Calculated properties

ordered NiGe0.25Si0.75 [R3, no. 146], biaxially strained by +1% in the (0001) plane by LDA (VWN) -> electronic DOS in a window of about ±0.2 eV centered on the Fermi energy 0.342 states/eV per atom
AgP2BiSe6, nanosheet by PBE (remark: doubtful) -> ionization potential 5.72 eV
Zn3Ge3P4F4 [Imm2], at 3 GPa by PBE (remark: doubtful) -> longest center-to-vertex distance in the F coordination polyhedron 2.110 Å
Magnéli phase V5O9, biaxially strained by +0.8% in the (001) plane by PBEsol -> electronic DOS in a window of about ±0.4 eV centered on the Fermi energy 0.559 states/eV per atom, spin polarization near E_F 80.04 %, maximum spin magnetic moment on a single atom 1.193 μB, E_strain 1.338 meV atom⁻¹, average of the two in-plane principal stresses (tension taken as positive) 2.850 GPa
LaY5Al2O12 [Cm, no. 8] by PBE (remark: doubtful) -> m_h* (harmonic average over directions) 1.931 m0
NbMo3N4 [P-6m2, no. 187], biaxially strained by +1% in the (0001) plane by PBE (remark: doubtful: the average over energy may be far from the value at the Fermi level itself, and can even change the other way) -> electronic DOS in a window of about ±0.4 eV centered on the Fermi energy 0.464 states/eV per atom
La2CH2 [I-4m2, no. 119] by mBJ -> calculated band gap 1.00 eV
Ba4ScSbTa2O12 [P4/mmm], +2% uniaxial strain along [110] by SevenNet-0 (machine-learned potential) -> E_strain 3.703 meV atom⁻¹, uniaxial normal stress (compression negative) 3.862 GPa
ZnGeO3 [Ibam, no. 72] by PBE0@PBE -> calculated direct gap E_g,dir 4.962 eV
InB3N4 [P-6m2] by rev-vdW-DF2 -> formation enthalpy 0.75 eV per atom
CsCl-type CsBr [Pm-3m, no. 221], under 1 GPa by PBEsol+D3 -> m_h* (harmonic average over directions) 0.937 m0
Mg2TiGeO6 [R3], -0.8% biaxial strain in the (10-10) plane by rigid-ion Morse (force field) -> E_strain 1.369 meV atom⁻¹, average of the two in-plane principal stresses (tension taken as positive) -2.695 GPa
GdNi5 [P6/mmm, no. 191], +3% uniaxial deformation along [11-20], cell otherwise fixed by MACE-MPA-0 (machine-learned potential) -> E_strain 8.546 meV atom⁻¹, uniaxial normal stress (compression negative) 6.348 GPa
CuLi2Sn [Fm-3m, no. 225] by PET-OMat-S (machine-learned potential) -> formation enthalpy -0.20 eV per atom
GeBiSbTe4 [R3m, no. 160], biaxially strained by -1% in the (0001) plane by PBEsol -> E_strain 1.073 meV atom⁻¹, average of the two in-plane principal stresses (tension taken as positive) -0.487 GPa
CoNi2Pd [P3m1, no. 156] by r2SCAN (remark: doubtful: it includes the strain energy of another functional's geometry) -> formation enthalpy 0.09 eV per atom